First-principles data

- melt-quenched amorphous Zr₂Al₂O₇, Zr-site Ti, avg. over sites: r²SCAN (remark: the same calculation in HSE06 failed its lab check; a learned potential made the glass) (0/+) charge transition level above the VBM 0.09 eV, (-/0) charge transition level above the VBM 3.11 eV, (2-/-) charge transition level above the VBM 4.08 eV
- melt-quenched amorphous TiO₂, O-site C, avg. over sites: HSE06 (remark: this method failed its lab check; a learned potential made the glass; the carrier often lies away from the defect) (-/0) charge transition level above the VBM 3.74 eV, (-/0) charge transition level below the CBM 0.50 eV, (2-/-) charge transition level above the VBM 3.24 eV, (2-/-) charge transition level below the CBM 1.00 eV